DFT results

1. 4H-SiC (P63mc), Si on C's site next to Ti on Si's site, 4H polytype, charge -1, spin 1/2, on the quasi-cubic site of C and the quasi-cubic site of Si, about Cs symmetry: HSE sum of C atomic spin populations 0.16 electrons, sum of Si atomic spin populations 0.19 electrons, sum of Ti atomic spin populations 0.65 electrons
2. C (#227), substitutional S impurity neighboring H in an interstitial position (S_C–H_i), spin-1/2 center with charge 0, near-Cs symmetry: r2SCAN on HSE06 geometries sum of C atomic spin populations 0.68 electrons, sum of H atomic spin populations 0.01 electrons, sum of S atomic spin populations 0.30 electrons